First-principles data

Crystal & Space group & Method & Cell volume per atom [Å3/atom] \\
\hline
LiMgSc₂Pt₂ & P1̄ & r2SCAN+SOC & 17.7 \\
HfIrAuIn & F4̄3m & AM05 & 17.6 \\